r²SCAN run on low-density a-InGaZnO4 (ρ = 5.53 g/cm³), Ga atom (bonded to 4 O; 3.89 Å from the defect) at an O vacancy (charge +2; the missing O was bonded to 2 In and 1 Zn; nearest metals In at 2.2 Å, In at 2.4 Å, Zn at 2.6 Å, Zn at 3.7 Å and Zn at 3.7 Å) (remark: such values missed their lab check; a learned potential made the glass) finished: quadrupole coupling C_Q of ⁷¹Ga = 26.4 MHz, field-gradient asymmetry η = 0.41